Simulation summary

Crystal & Space group & Case & Method & Remark & Net magnetic moment [μB per atom] \\
\hline
VZrHfN3 (010) surface & #44 & film 4.4 angstroms in thickness & HSE06 & - & 0.38 \\
Ni4Pt4Fe (110) surface & #139 & film 11.1 angstroms in thickness & LDA & - & 0.75 \\
BiIn2IrO8 (010) surface & #65 & film 10.4 angstroms in thickness & optB88-vdW & not the ground state & 0.13 \\
RhIr2Cr (100) surface & #119 & film 7.5 angstroms in thickness & r²SCAN & - & 0.60 \\